Computed values

compound	space group	theory	result
NaLiTiF6	No. 149	r2SCAN+rVV10	density-of-states mass of the electrons 38.99 mₑ; electron mass in the lightest direction 37.35 mₑ; electrons' distance to the next band at their edge 0.13 eV; density-of-states mass of the holes 36.33 mₑ; hole mass in the lightest direction 14.49 mₑ; hole mass in the heaviest direction 48.77 mₑ
HgCd2F6	I4/mmm	r2SCAN+rVV10	density-of-states mass of the electrons 0.40 mₑ; electron mass in the lightest direction 0.40 mₑ; electron mass in the heaviest direction 0.42 mₑ; electrons' distance to the next band at their edge 3.29 eV; density-of-states mass of the holes 38.77 mₑ; hole mass in the lightest direction 10.84 mₑ